Computed values

Compound & System & Theory & Remark & Result \\
\hline
amorphous InGaZnO4 with 6.9 OH per nm² & band of the bend of OH bonded to two Zn (mixed with the bend of OH bonded to Ga; the higher in wavenumber of 2 such; one mode per cell) at the reacting site before the step O-H* + O-SiH2(NEt2)* → (O)2SiH2* + HNEt2 (earlier: SiH2(NEt2)2 binds at O-H and loses NEt2 as HNEt2), 1.2 nm² cell & GGA-PBEsol & not checked against measurements; one small patch, and a learned potential made the glass; rough, from few k-points & I$_{IR}$ per cell (in-plane, x + y) 280 km/mol \\
aqueous H$_{2}$O$_{2}$ with NH$_{3}$ oxidizing the Ge-Ge bond of the germanium model cluster GeH(GeH$_{3}$)(OH)-GeH$_{3}$ & +3 explicit H2O, [preassociated etchant] = 1 M, one-step oxidation & B3LYP-D4/C-PCM & this method missed its lab check; ωB97M-V's barriers for Ge and SiGe are far above those from measured etch rates & Gibbs energy change at 25 °C on going from the structure at the foot of the ωB97M-V barrier to the one at its top 98.7 kJ/mol \\